Calculated properties

Rh3Zn2Sb (P-3m1) | r²SCAN | formation energy from the elements -0.48 eV atom⁻¹
scheelite-type BaWO₄ | B3LYP | volume 17.5 Å³ per atom
Y₃Ir₃Al (Cmcm, No. 63) | r²SCAN | formation energy from the elements -0.96 eV atom⁻¹
La₃Ni₃Al (Cmcm, No. 63) | r2SCAN+rVV10 | volume 21.1 Å³ per atom
Sc2TaC3 (Immm), (010) surface | r²SCAN (remark: on (010), next to C) | r²SCAN co-adsorption energy of adjacent H₂ fragments -2.47 eV
Sc₂InS (P6₃/mmc, No. 194) | r2SCAN+rVV10 | proportion of the equilibrium crystal habit covered by {0001} faces 3.5 %
CaPtTeO6 (P312) | HSE06 | calculated minimum direct energy gap 4.28 eV
N₂S₃O₅ (P2₁/c, No. 14) | r2SCAN+rVV10 | K0 15 GPa
ZrNb₂C₃ (Immm, No. 71) | r²SCAN | K0 284 GPa
Er₃Cu₃Sb₄ (I-43d, No. 220) | HSE06 (remark: 4f levels left out) | calculated minimum direct energy gap 0.71 eV
HfZr5Si4 (P4/m), (130) surface | r²SCAN | surface energy 2.16 J/m2
ZnAl₂GeN₄ (Pmn2₁, No. 31), (120) slab | r²SCAN | surface energy 2.12 J/m2
Pd₅GaAl₂ (I4/mmm, No. 139) | r²SCAN | volume 14.4 Å³ per atom
Sr₂Ni₉Ga (Cmmm, No. 65), (010) slab | r²SCAN | workfunction 2.76 eV
MnFe₅Al₆ (Cmmm, No. 65), (132) slab | r²SCAN | surface energy 1.67 J/m2
K₃NaSn₃Se₈ (P4/nbm, No. 125) | r2SCAN+rVV10 | formation energy from the elements -0.92 eV atom⁻¹
half-Heusler MgCuBi | r²SCAN | formation energy from the elements -0.15 eV atom⁻¹
Ni₁₅Zn₄Al (P4/mmm, No. 123), (115) slab | RPBE (remark: on (115), O next to Al and Ni, H to Ni) | dissociative chemisorption energy of H₂O with fragments on neighbouring sites at the RPBE level -0.86 eV
Hf₈BN₇ (Fm-3m, No. 225) | r²SCAN | volume 11.9 Å³ per atom
V4BC2 (Cmcm) | r²SCAN | modulus of elasticity in shear 164 GPa | Young's modulus 410 GPa
Ti3W2O12 (Pbcn), interstitial Mg | r2SCAN, against HSE06's band edges | trap depth of the deepest defect level, relative to the nearest band edge 0.54 eV
Er₂Pd₅Au₅ (C2/m, No. 12) | r²SCAN | ρ 14.81 g/cc | signed distance to the hull of all other phases (positive above) 14 meV/atom | total DOS at the Fermi energy 0.29 per eV per atom
Cr(BF4)F (C2/c) | HSE06 | calculated E_gap 4.26 eV
ScTiN₂ (R-3m, No. 166) | r2SCAN+rVV10 | ρ 4.90 g/cc | cohesive energy (E_coh) 6.83 eV atom⁻¹ | total DOS at the Fermi energy 0.32 per eV per atom